InSi3C3N [Pm]; SCAN+rVV10 (remark: doubtful); directionally averaged hole effective mass (harmonic mean): 0.616 m0
Ti2TaMoNb2C6 [C2], -0.5% biaxial strain in the (001) plane; DFT-r2SCAN; theoretical bandgap: 0.00 eV
ScAgAl [Amm2, no. 38]; DFT-HSE06; average DOS within approximately ±0.4 eV of the Fermi level: 0.513 states/eV per atom
In5P3AsSb [Cm], +2.25% biaxial strain in the (001) plane; evGW@r²SCAN; theoretical minimum vertical band gap: 0.456 eV
NbV3Ni2 [Fmm2]; DFT-r2SCAN; average DOS within approximately ±0.2 eV of the Fermi level: 1.105 states/eV per atom
AlB₃PNAs₂ [Cm, no. 8]; GFN1-xTB (tight binding); Hill-averaged shear modulus GH: 79.33 GPa; Young's modulus E in the Hill approximation: 199.2 GPa; highest phonon frequency at q = 0 for the cell used in the calculation: 708.6 cm⁻¹; Hill-averaged Poisson ratio: 0.255; empirically predicted hardness HV: 11.98 GPa; longitudinal acoustic velocity (polycrystalline average): 7.600 km/s
MgAgInAl [Cm, no. 8], at the lattice parameters of MgAgInGa; DFT (LDA); average DOS within approximately ±0.2 eV of the Fermi level: 0.257 states/eV per atom; mean magnitude of the group velocity on the Fermi surface: 10.50 10⁵ m/s
CsHF [C2/m], at 1.5 GPa; DFT-r2SCAN; εs: 5.5
CaYAgTe₃ [Cmcm, no. 63]; DFT-PBEsol; directionally averaged hole effective mass (harmonic mean): 0.371 m0
Ca6PtAg [Amm2], +2.25% uniaxial strain along [010], other dimensions held; PET-OMAD-S (machine-learned potential); strain energy Es: 2.101 meV per atom; uniaxial stress σ (positive in tension): 0.954 GPa
Al₄AsSb₃ [P4̄m2, no. 115], -1% strain applied along the [100] axis; DFT (LDA); volume: 26.9 A^3/atom
Ca₃MgAg₂ [P4/mmm, no. 123]; DFT-r2SCAN; average DOS within approximately ±0.4 eV of the Fermi level: 0.696 states/eV per atom
InGa₃AlSb₅ [Imm2, no. 44]; DFT-r2SCAN; volume: 30.2 A^3/atom
Ca₃SbBr₂Cl [P4/mmm, no. 123]; DFT-HSE06; theoretical bandgap: 2.60 eV
In2S3 [R-3c]; DFT (LDA); lowest q = 0 optical phonon frequency ν_opt (minus sign if imaginary): 63.85 cm⁻¹
SbAsO₄ [I4₁/a, no. 88]; DFT-HSE06; theoretical bandgap: 3.51 eV